At the HSE06 on r²SCAN geometries level, an O atom (bonded to 4 Zn at 1.88 to 2.02 Å) in amorphous Ga-Zn-O with Ga:Zn = 1:1 (quenched structure 5, no defects) (remark: such values missed their lab check; a learned potential made the glass) shows a ¹⁷O quadrupolar coupling constant C_Q of 3.58 MHz.

At the HSE06 on r²SCAN geometries level, an O atom (bonded to 3 In and 1 Zn at 1.98 to 2.26 Å) in amorphous In-Zn-O with In:Zn = 2:1 (quenched structure 3, no defects) (remark: such values missed their lab check; a learned potential made the glass) shows a ¹⁷O quadrupolar coupling constant C_Q of 1.91 MHz.

According to DFT (r2SCAN), an O atom (of a hydroxyl; neighbours Ga at 1.90 Å (which has 4 O), In at 2.25 Å (6 O), Zn at 2.25 Å (5 O); H at 0.970 Å; 0.97 Å from the defect) at an O vacancy holding two H (charge +2; as one H on metal and a hydroxyl; the missing O was bonded to 1 In, 2 Ga and 1 Zn; nearest metals Ga at 1.8 Å, Ga at 2.3 Å, In at 2.4 Å, Zn at 2.8 Å and Ga at 3.4 Å) in amorphous oxide with a metal composition of In:Ga:Zn = 2:3:1 (remark: such values missed their lab check; a learned potential made the glass) has a ¹⁷O quadrupolar coupling constant C_Q of -6.40 MHz and a η (EFG) of 0.27.

According to LAK on r²SCAN geometries, an O atom (bonded to 3 Ga; 3.19 Å from the defect) at an O vacancy (charge +2; the missing O was bonded to 3 Ga; nearest metals Ga at 1.6 Å, Ga at 2.0 Å, Ga at 2.1 Å, In at 2.9 Å and Ga at 3.6 Å) in amorphous In-Ga-O with In:Ga = 1:5 (remark: such values missed their lab check; a learned potential made the glass) has a ¹⁷O quadrupolar coupling constant C_Q of 5.67 MHz.

According to HSE06 on r²SCAN geometries, an O atom (bonded to 1 In and 3 Zn at 1.96 to 2.16 Å) in amorphous In-Zn-O with In:Zn = 1:5 (quenched structure 3, no defects) (remark: such values missed their lab check; a learned potential made the glass) has a ¹⁷O quadrupolar coupling constant C_Q of -2.55 MHz.

At the LAK on r²SCAN geometries level, an O atom (bonded to 2 In and 1 Ga; to 1 In and 2 Ga without the defect; 1.54 Å from the defect) at an O vacancy holding two H (charge +2; as one H on metal and a hydroxyl; the missing O was bonded to 2 In and 1 Ga; nearest metals Ga at 1.9 Å, In at 2.3 Å, In at 2.4 Å, In at 3.4 Å and Ga at 3.5 Å) in amorphous In-Ga-O with In:Ga = 1:2 (remark: such values missed their lab check; a learned potential made the glass; includes a lasting rearrangement of the glass) shows a ¹⁷O quadrupolar coupling constant C_Q of 4.74 MHz.

According to HSE06 on r²SCAN geometries, an O atom (bonded to 2 In, 1 Ga and 1 Zn; 3.89 Å from the defect) at an O vacancy (charge +2; the missing O was bonded to 2 In, 1 Ga and 1 Zn; nearest metals Zn at 2.2 Å, Ga at 2.3 Å, In at 2.5 Å, In at 2.5 Å and Ga at 3.2 Å) in amorphous oxide with a metal composition of In:Ga:Zn = 4:1:1 (remark: such values missed their lab check; a learned potential made the glass; includes a lasting rearrangement of the glass) has a ¹⁷O quadrupolar coupling constant C_Q of -1.97 MHz.

According to LAK on r²SCAN geometries, an O atom (bonded to 2 In and 1 Ga; 2.86 Å from the defect) at an O vacancy holding one H (charge -1; as H on metal; the missing O was bonded to 3 In; nearest metals In at 1.9 Å, In at 2.0 Å, In at 2.4 Å, In at 3.0 Å and Ga at 3.5 Å) in amorphous In-Ga-Zn oxide (In:Ga:Zn = 3:2:1) (remark: such values missed their lab check; a learned potential made the glass; metals trap two of the electrons, and in HSE06 such forms are almost never as stable as charge +1) has a ¹⁷O quadrupolar coupling constant C_Q of 3.19 MHz.